When Ag at the Σ5 (001) twist grain boundary in bcc Mo (1 solute atom per 0.99 nm²) is calculated with DFT-r2SCAN (remark: this method missed its lab check), the segregation energy at the most stable site, relative to a substitutional site in bulk Mo (negative = favorable segregation) is -0.98 eV.
We ran DFT-r2SCAN on silver at the coincidence-lattice interface between the (001) faces of Mo and TiN (solute replacing Mo, d = 1.8 Å from the interface plane, solute density 1/0.79 nm⁻², coincidence cell 8:9, twist 45°, ε(TiN) = -0.7%, -0.7%) (remark: not checked against measurements; an idealized interface, with no sites tried inside the TiN) and found that its dopant or impurity segregation energy, bulk Mo substitutional site as zero (negative if trapped) is -2.30 eV.
We ran DFT-r2SCAN on Cl at the coincidence interface of Mo(110) with Ta-terminated WC-type TaN(0001) (one solute atom per 1.05 nm², matched at 15:14 surface cells, rotated by 0.4°, TaN strained by 1.4% and -0.7%) (remark: not checked against measurements; an idealized interface, with no sites tried inside the TaN) and found that its segregation energy at the most stable site, relative to a substitutional site in bulk Mo (negative = favorable segregation) is -0.66 eV.
We ran DFT-r2SCAN on S at the coincidence interface of Mo(110) with Al-terminated α-Al2O3(0001) (most stable interstitial site, one solute atom per 0.77 nm², matched at 11:4 surface cells, rotated by 7.1°, Al2O3 strained by 2.4% and -3.9%) (remark: not checked against measurements; an idealized interface, with no sites tried inside the Al2O3; the cell's two interfaces act on each other across the thin layer) and found that its dopant or impurity segregation energy, bulk Mo substitutional site as zero (negative if trapped) is -2.85 eV.
When F at the coincidence interface of Mo(110) with Ru(0001) (substituting on the most compressed Mo site, one solute atom per 1.05 nm², matched at 15:16 surface cells, rotated by 24.7°, Ru strained by 3% and 0.9%) is calculated with DFT-r2SCAN (remark: not checked against measurements; an idealized interface, with no sites tried inside the Ru), the dopant or impurity segregation energy, bulk Mo substitutional site as zero (negative if trapped) is -0.66 eV.
When P at the coincidence interface of Mo(110) with Si-terminated 3C-SiC(111) (substituting on the most compressed Mo site, one solute atom per 0.84 nm², matched at 6:5 surface cells, rotated by 19.5°, SiC strained by 2.3% and 0.2%) is calculated with DFT-r2SCAN (remark: not checked against measurements; an idealized interface, with no sites tried inside the SiC), the dopant or impurity segregation energy, bulk Mo substitutional site as zero (negative if trapped) is -0.44 eV.
When F at the coincidence interface of Mo(110) with O-terminated α-quartz SiO2(0001) (one solute atom per 1.19 nm², matched at 17:6 surface cells, rotated by 4.7°, SiO2 strained by -0.9% and -4.3%) is calculated with DFT-r2SCAN (remark: not checked against measurements; an idealized interface, with no sites tried inside the SiO2; the partner has distorted), the segregation energy at the most stable site, relative to a substitutional site in bulk Mo (negative = favorable segregation) is -4.66 eV.